- InPd$_{4}$Bi$_{2}$Sb (No. 44): r²SCAN mean distance from Bi to its 6 nearest neighbours 2.815 Å
- Mn$_{2}$GeI$_{6}$ (No. 162), two-dimensional crystal, 1 ML: HSEsol (remark: not the ground state) electron affinity 2.9 eV
- AgIn4 (I4/mmm), (110) surface, 4.6 Å film: HSE computed band gap 0.0 eV
- Mg$_{2}$FeGa$_{3}$ (No. 63): GGA-PBEsol density of states within about 0.4 eV of the Fermi level 0.435 states/eV per atom, spin polarisation near the Fermi level -14.48 %, shear modulus (Hill average) 50.31 GPa, Young's modulus (Hill average) 125.8 GPa, largest spin moment on one atom 1.450 μB, Poisson's ratio (Hill average) 0.250
- In$_{4}$Ga$_{3}$AlP$_{8}$ (No. 8), neutral vacancy on the Ga sublattice (VGa) (site 1 of 2), 32 atoms per supercell: PBEsol+D3(BJ) (remark: doubtful: the moment doesn't fit the electron count, so bands are partly filled on this k-mesh) net spin moment of the cell 0.844 μB, largest spin moment on one atom 0.191 μB
- InSbSe$_{2}$ (10-10) (No. 166), film 7.2 angstroms in thickness: HSE12s electron affinity 4.1 eV
- Cd3Hg2S2Te3 (R3m): PET-OMat-S (machine-learned potential) bulk modulus 38 GPa
- C40 VGe$_{2}$: PBEsol+DMFT computed band gap 0.0 eV
- FeSi-type RuSi (No. 198), Te replacing Si (TeSi), 1/16 substitution: r²SCAN lattice constant a 4.746 Å, mean distance from the doped site to its 13 nearest neighbours 2.822 Å, change in volume per atom 2.611 %
- NaCrSe$_{2}$ (No. 160): HSE computed widest gap near the Fermi level 1.331 eV, computed gap between filled and empty levels 1.331 eV, largest spin moment on one atom 3.176 μB [measured: NaCrSe2 (R-3m): ordered moment 2.3 μB (for Cr, neutron diffraction)]
- Sc$_{2}$Ag$_{2}$Ti$_{2}$Se$_{7}$S (No. 8): PET-OMAD-S (machine-learned potential) shear modulus (Hill average) 20.33 GPa, Young's modulus (Hill average) 55.43 GPa, highest zone-centre vibration of the computed cell 329.4 cm⁻¹, energy of mixing from ScAgTiS4 and ScAgTiSe4 in the Imma structure 3.207 meV/atom, Poisson's ratio (Hill average) 0.363, longitudinal speed of sound in a polycrystal 4.269 km/s
- Si$_{3}$CSn$_{2}$ (010) (No. 8), film 7.7 angstroms in thickness: PET-OMAD-S (machine-learned potential) surface energy 1.1 J/m2
- Ti$_{2}$PBi (No. 194), Te replacing P (TeP), 1/8 substitution: LDA density of states within about 0.4 eV of the Fermi level 0.544 states/eV per atom
- ZnTa$_{2}$N$_{4}$ (No. 141), Ga replacing Zn (GaZn), 1/4 substitution: r2SCAN+D3(BJ)-ATM substitution energy -0.5 eV
- L12 Fe$_{3}$Pt, Cr replacing Pt (CrPt), 1/8 substitution: r²SCAN (remark: doubtful) density of states within about 0.4 eV of the Fermi level 0.886 states/eV per atom, spin polarisation near the Fermi level -69.14 %, net spin moment of the cell 69.19 μB, largest spin moment on one atom 3.528 μB
- body-centered cubic V, substitutional Co impurity (Co$_{V}$), Co doping level: 3.12%: vdW-DF3-opt1 density of states within about 0.4 eV of the Fermi level 1.551 states/eV per atom